## ZrSe2Br2 (C2/m), -2.4% biaxial strain in the (001) plane
rVV10 results
total energy per atom referenced to zero strain: 9.098 meV per atom
direction-averaged in-plane stress σip (positive for tension): -2.256 GPa

## Mg3ZnO4 (Pmm2), -1.5% biaxial strain in the (001) plane
r²SCAN results
total energy per atom referenced to zero strain: 3.299 meV per atom
direction-averaged in-plane stress σip (positive for tension): -3.028 GPa

## BeH2 (I-42d), -3.6% uniaxial strain along [100]
PBEsol results
total energy per atom referenced to zero strain: 2.241 meV per atom
applied uniaxial stress (σ > 0 for tension): -2.285 GPa

## TaAgCs2Se4 (Fddd), +2% uniaxial strain along [010], other dimensions held
PBEsol results
total energy per atom referenced to zero strain: 0.862 meV per atom
applied uniaxial stress (σ > 0 for tension): 0.398 GPa

## β-TeO3, -2% biaxial strain in the (0001) plane
r²SCAN results
total energy per atom referenced to zero strain: 5.249 meV per atom
direction-averaged in-plane stress σip (positive for tension): -3.379 GPa

## Al4InP4As (R3m), +2% uniaxial strain along [1-100]
r²SCAN results
total energy per atom referenced to zero strain: 3.309 meV per atom
applied uniaxial stress (σ > 0 for tension): 2.425 GPa

## Ti2Ba3O7 (Fmm2), -2.25% uniaxial strain along [010]
SevenNet-0 (machine-learned potential) results
total energy per atom referenced to zero strain: 2.812 meV per atom
applied uniaxial stress (σ > 0 for tension): -2.675 GPa

## In4Sb3Bi (P-43m), +3% biaxial strain in the (001) plane
LDA+SOC results
total energy per atom referenced to zero strain: 10.12 meV per atom
direction-averaged in-plane stress σip (positive for tension): 1.522 GPa

## B3N2P (Imm2), +1.2% biaxial strain in the (100) plane
PBEsol results
total energy per atom referenced to zero strain: 4.890 meV per atom
direction-averaged in-plane stress σip (positive for tension): 8.514 GPa

## MgTe (R-3m), +0.5% biaxial strain in the (0001) plane
r2SCAN+D3(BJ) results
total energy per atom referenced to zero strain: 0.427 meV per atom
direction-averaged in-plane stress σip (positive for tension): 0.418 GPa

## Al3GaP3Sb (Cm), -3% uniaxial strain along [010], other dimensions held
r2SCAN-L results
total energy per atom referenced to zero strain: 9.238 meV per atom
applied uniaxial stress (σ > 0 for tension): -4.540 GPa

## LiAuH2 (R-3m), +1.5% uniaxial strain along [0001]
r²SCAN results
total energy per atom referenced to zero strain: 0.559 meV per atom
applied uniaxial stress (σ > 0 for tension): 1.252 GPa